| compound | case | method | remark | Bader charge on Ir in the ground state [e] | Bader atomic charge q(Ir) in the core-hole final state, hole charge counted [e] |
|---|---|---|---|---|---|
| pristine Ir(111) | surface Ir atom (bonded to H and 9 Ir, and to C of the adsorbate; level with the adsorbate-free surface's top heavy atom; one of 2 alike) beside reacted SiMe3(NHSiMe3) (split into C4H13NSi2 (on Ir) and 2 × CH3 (on Ir)), surface concentration Γ = 0.98 nm⁻² | r²SCAN on r²SCAN+rVV10 geometries | other products may be lower | 0.03 | -0.13 |